Simulation summary

crystal & method & computed widest gap near the Fermi level [eV] & computed gap between filled and empty levels [eV] \\
\hline
B4 MgS & HSE06@PBE & 4.492 & 4.492 \\